NiAs-type MnSe, transition: Néel | r2SCAN fit to orders | Curie-Weiss temperature by the fit to orders -912 K | magnon bandwidth by the fit to orders 66 meV | magnon speed by the fit to orders 30.5 km/s; vs expt.: MnSe (α, Fm-3m): Curie-Weiss temperature -361 K (magnetic susceptibility)
CrSeI in P4<sub>2</sub>/mmc, tetragonal, transition: Curie | r2SCAN fit to orders | Curie-Weiss temperature by the fit to orders 352 K | magnon bandwidth by the fit to orders 95 meV | spin-wave stiffness by the fit to orders 80 meV Å²